Simulation summary

* NbWSi3C5 (space group P3m1, trigonal): PBEsol density of states within about 0.2 eV of the Fermi level 0.316 states/eV per atom